compound	symmetry	case	theory	calculated E_gap [eV]
C1 Hf2 N1	P4/nmm, #129	(100) face, t_film = 8.0 Å	HSE06	0.0
ScHfZr2Ti4	Amm2	-	r2SCAN	0.0